Computed values

r2SCAN+rVV10 gives In/W co-substituted anatase TiO<sub>2</sub> with 2 In and 1 W on the Ti sublattice per 8 f.u. (energetically preferred among sampled configurations, mechanically free, P1 structure, axes a ≤ b of the anatase parent cell) (remark: this method missed its lab check; the cell is polar, so this may be a frozen ferroelectric's response) a c-axis soft-mode contribution normalized to the c-axis ionic dielectric constant of 0.14.

RPBE gives a single In atom adsorbed on W(100) (remark: the same calculation in r2SCAN+rVV10 missed its lab check on barriers) a hopping barrier along the easiest diffusion direction of 0.606 eV, a second-lowest directional hopping barrier for surface diffusion of 0.886 eV and an adatom–surface atom exchange barrier, E<sub>ex</sub> of 1.501 eV.

LAK on r2SCAN geometries predicts that an O atom (bonded to 3 Ga; 3.39 Å from the defect) at an O vacancy holding one H (charge +1; as H on metal; the missing O was bonded to 1 In and 2 Ga; nearest metals Ga at 1.7 Å, In at 2.2 Å, Ga at 2.8 Å, Ga at 3.0 Å and Ga at 3.3 Å) in a-In-Ga-O (cation ratio In:Ga = 1:5) (remark: such values missed their lab check; a learned potential made the glass; includes a lasting rearrangement of the glass) has a C_Q (e²qQ/h) of ¹⁷O of 5.19 MHz.

HSE06 predicts that a Ge atom occupying a La lattice site complexed with a F atom occupying an O lattice site (GeLa–FO) in hexagonal La<sub>2</sub>O<sub>3</sub> (charge +1, spin 1/2, on the O site with 6 La at a mean 2.73 Å, about Cs symmetry, nucleus: La with 7 O at 2.36 to 2.78 Å, 3.92 Å from the atom with the most spin, mean of 2 alike) (remark: this charge is never the stable one; the isotropic part lacks core polarization) has an isotropic hyperfine constant a<sub>iso</sub> of ¹³⁹La of 9.32 MHz and an anisotropic ¹³⁹La hyperfine coupling constant b (A∥ = a + 2b) of 1.33 MHz.

harmonic transition-state theory on rev-vdW-DF2 predicts that Mo(C<sub>6</sub>H<sub>6</sub>)<sub>2</sub>* dissociation into Mo(C<sub>6</sub>H<sub>6</sub>)* and C<sub>6</sub>H<sub>6</sub>* on H-precovered Mo(110) (11.4 H/nm²) (1.75 nm² surface supercell) (remark: this method missed its lab check on clean surfaces' barriers; any barrier to entering the layer is left out; DFT didn't follow the whole path; may be too fast, as any rise to the separated fragments isn't counted) has a log10(reaction probability per collision from the gas) at 300 °C, site blocking by the layer ignored of -0.1.

r2SCAN+rVV10 predicts that C54-TiSi<sub>2</sub>(001), restructured from the clean surface, after adsorbing 0.6 O per nm² (surface unit cell of 1.57 nm²) (remark: a rebuilt layer, which a real surface needn't reach) has a Q<sub>Bader</sub> (mean, before modification) of surface Ti that ends up bonded to 1 added O of 1.18 e, a Q<sub>Bader</sub> (mean, after modification) of surface Ti bonded to 1 added O of 1.35 e, a mean back-bond length before the modification step for surface titanium that takes up 1 added O (only bonds to silicon and titanium that remain intact) of 2.649 angstrom and a post-modification mean length of intact back-bonds to Si and Ti at surface Ti sites with 1 added O of 2.697 angstrom.

r2SCAN + Boltzmann transport with a constant mean free path predicts that Ta2NiSe7 (C2/m) (r2SCAN structure, axes b < a < c) (remark: not checked against measurements; without dispersion, so weakly bound layers or chains may lie too far apart) has a Δρ<sub>⊥</sub>/ρ<sub>0</sub> (orbital, averaged over three axes, Bλ = 100 T·nm) of 3.7 %, a Δρ<sub>⊥</sub>/ρ<sub>0</sub> (orbital, averaged over three axes, Bλ = 1000 T·nm) of 98 %, an orbital Δρ<sub>∥</sub>/ρ<sub>0</sub> averaged over three axes at Bℓ = 100 T·nm of 1.7 % and an orbital Δρ<sub>∥</sub>/ρ<sub>0</sub> averaged over three axes at Bℓ = 1000 T·nm of 21 %.

HSE06 predicts that Au at an interstitial site (Au<sub>i</sub>) in GaN (charge 0, spin 1/2, about C1 symmetry, nucleus: Au with 2 N at 1.99 to 2.04 Å and 5 Ga at 2.29 to 2.69 Å, part of the defect, 2.29 Å from the atom with the most spin) has a net spin within the atom's Voronoi cell of 0.011 electrons, a l = 0 projected spin population in the atom's PAW sphere of 0.001 electrons, a N<sub>p</sub>↑ − N<sub>p</sub>↓ in the atom's PAW sphere of -0.002 electrons and an integrated d spin density inside the atomic PAW sphere of 0.007 electrons.

optB88-vdW//rev-vdW-DF2 predicts that the reaction Cu(Me-amd)* → Cu(CH3NC(CH3)NCH2)* + H* on Al-terminated θ-CuAl2(001) precovered with 2.2 Me-amd per nm² (1.83 nm² cell, Me-amd: N,N'-dimethylacetamidinate) (remark: the same calculation in rev-vdW-DF2 missed its lab check on clean surfaces' barriers; the surface itself rearranges; it may split as it lands; the layer has a lower arrangement that the search missed; the layer rearranges into a higher form than its reference, and a lower one may exist) has an activation barrier relative to the adsorbed reactant of 1.94 eV.

r2SCAN gives vacancy-mediated migration of In in cubic Ni<sub>3</sub>Si (Pm-3m) (from substitutional In on the Ni sublattice plus an Ni vacancy, the most stable pair having In on an Si site) (remark: not checked against measurements; an upper bound; activation energies built on it missed their lab check) a 3D migration barrier of 1.41 eV and a highest saddle-point energy for solute jumps, relative to the most stable solute–vacancy pair of 0.53 eV.

HSE06 gives the Se-substituted N dangling bond (three Ga back-bonds) near the Si<sub>3</sub>N<sub>4</sub>/polar GaN interface (1.1 Å inside GaN from interface 2, Si<sub>3</sub>N<sub>4</sub>/GaN on the (000-1) N face) (remark: one site in one model; a metastable level; the carrier is trapped on other atoms nearby; this method missed its lab check) an ε(+1/0) − E<sub>VBM</sub>, GaN of 1.25 eV.

HSE06 on r2SCAN geometries predicts that an O atom (bonded to 2 In and 2 Ga at 1.89 to 2.30 Å) in a-In-Ga-O (cation ratio In:Ga = 1:1) (quenched structure 6, no defects) (remark: such values missed their lab check; a learned potential made the glass) has a C_Q (e²qQ/h) of ¹⁷O of -3.46 MHz.

transition-state theory on r2SCAN+rVV10 predicts that the reaction Si-O + NH3 → Si-NH2 + H-O of one molecule with one Si-O bond in low-density non-crystalline SiO<sub>2</sub> (one bond chosen as representative, 1.61 Å long, coordination 4 O at the attacked Si and 2 Si at the leaving O, angle at that O 146°) (remark: not checked against measurements; the glass is a bond-switching model; may be several orders of magnitude too high; rough, as the saddle's unstable mode wasn't resolved; no tunnelling or back reaction) has a log10 per-bond rate (s⁻¹, equilibrated with 1 bar of gas, 25 °C) of -24.8.

PBEsol on HSE06 geometries predicts that F on O's site next to a vacancy of O in HfO2 (Pca21) (charge 0, spin 1/2, on the O site with 3 Hf at a mean 2.10 Å and the O site with 4 Hf at a mean 2.18 Å, about C1 symmetry, nucleus: Hf with 7 O at 2.04 to 2.27 Å, 3.49 Å from the atom with the most spin) (remark: hardly checked against measurements for such a metal; the electron may be partly the host's own; the orbital term is left out, and may be large; the isotropic part lacks core polarization) has a ¹⁷⁷Hf isotropic hyperfine parameter a<sub>iso</sub> of 10.0 MHz and a dipolar ¹⁷⁷Hf hyperfine coupling constant T (A∥ = a<sub>iso</sub> + 2T) of 0.46 MHz.

HSE06-D3(BJ) on r2SCAN+rVV10 geometries gives a bilayer of GaSe-type Ga2SeTe (Te-Ga-Ga-Se from the bottom) on ZrSe2 in AbC BaaB stacking (atomic planes listed from the bottom, A/B/C for anions, layers strained to share one in-plane unit cell) (remark: not checked against measurements; sensitive to the layer spacing, which this method didn't relax) an energy relative to AbC AccA stacking of 32.81 meV per unit cell.

HSE06 predicts that a threefold-coordinated Si atom (C_3≡Si•) near the interface of SiO<sub>2</sub> on polar 4H-SiC faces (0.8 Å into the 4H-SiC from interface 1, the Si face, (0001), of 4H-SiC against SiO2, total charge -1, reaction: Si-H → bare Si + H in a nearby bond) (remark: one path at one site in one model; more than one step, with one saddle converged; this method missed its lab check) has an energy of the transition state relative to the neutral passivated site alone and an electron at the conduction edge of 4H-SiC of 3.88 eV.

r2SCAN on HSE06 geometries predicts that a Ga-site vacancy complexed with a Se atom occupying an As lattice site (VGa–SeAs) in GaAs (charge 0, spin 1, about Cs symmetry, nucleus: Se with 3 Ga at 2.47 to 2.48 Å, part of the defect, 3.89 Å from the atom with the most spin) (remark: the ground state is unsure; rough, as it's sensitive to the k-mesh; the isotropic part lacks core polarization; in a test radical the isotropic part was over 25% off the all-electron value) has a Fermi contact hyperfine parameter a of ⁷⁷Se of 3.71 MHz and a uniaxial hyperfine parameter (A∥ − A<sub>iso</sub>)/2 of selenium-77 of 2.33 MHz.

rev-vdW-DF2 predicts that splitting of chemisorbed AlHF<sub>2</sub> into adsorbed AlHF and a fluorine adatom on Al-terminated NiAl(100) (remark: this method puts whole depositions too far uphill) has a reaction energy with each species adsorbed separately of -0.05 eV.

LDA + Kubo-Greenwood on PBEsol geometries gives Ni<sub>48</sub>Al<sub>12</sub>N<sub>40</sub> as a non-crystalline solid (quenched melt, moments initialised ferromagnetically, frozen lattice, total from two parallel spin currents) (remark: the same calculation in PBEsol missed its lab check on glasses; spin mixing could raise it; the true value may be far higher, owing to localization; some light atoms bonded to each other; partly a metal with trapped N2 molecules; its elements have begun to separate, so it may depend on the cell's size; not fully relaxed; a learned potential made the glass) a zero-temperature resistivity of 317 uOhm cm.

BEEF-vdW on rescaled rev-vdW-DF2 geometries predicts that outward migration of phosphorus at Nb(110) (1.6 P per nm², outward diffusion, most stable site at 2.15–4.3 Å depth to most stable site on the surface) (remark: not checked against measurements) has an overall classical barrier height (ZPE excluded) of 1.43 eV.

ωB97M-V/SMD//B3LYP-D4 predicts that the second transition state for cleavage of the Sn–O bond in the SnO<sub>2</sub> cluster model Sn(OH)<sub>3</sub>-OSn(OH)<sub>3</sub> by HF<sub>2</sub>⁻ in water (2 further explicit waters, etchant at 1 mol/L, a path on which the metal first binds the new group; at this point: Sn-F forms) has a Wiberg bond index of the Sn–O bond to the leaving group of 0.40, an IAO partial charge of the central Sn of 2.01 e, an intrinsic atomic orbital (IAO) charge of the departing oxygen of -0.86 e and a Sn-F Wiberg bond order (forming bond) of 0.06.

G0W0@ωB97X-D3(BJ)//ωB97X-D3(BJ) gives gaseous InCl(OH) (name: chloro(hydroxo)indium) (remark: not checked against measurements) a binding energy of occupied level 13, counted from the highest, with levels of like energy grouped of 30.1 eV.

harmonic transition-state theory on RPBE//rev-vdW-DF2 gives the surface reaction HCOOH* → CHOH* + O* over Ru(0001) in the presence of 2.5 adsorbed acac groups per nm² (1.59 nm² cell, acac: acetylacetonate) (remark: the reactant is unbound in this method, so this means little) a log10 k<sub>f</sub>(200 °C) in s⁻¹ of 7.6, a log10 k<sub>f</sub>(300 °C) in s⁻¹ of 8.6 and a log10 k<sub>f</sub>(400 °C) in s⁻¹ of 9.2.

r2SCAN predicts that interstitial Pt in amorphous Ni<sub>50</sub>Ta<sub>50</sub> (initially placed in the largest voids and relaxed, averaged over sites) (remark: this method missed its lab check; a learned potential made the glass; single hops understate the barrier to diffusion) has an E<sub>m</sub> of the easiest single hop of 1.75 eV.